compound  space group  method  result
Os2YbSi2  I4/mmm, No. 139  r2SCAN  magnetization M 0.00 μB/atom
ZnNaSb  P63/mmc, No. 194  HSEsol  theoretical band-gap energy 1.48 eV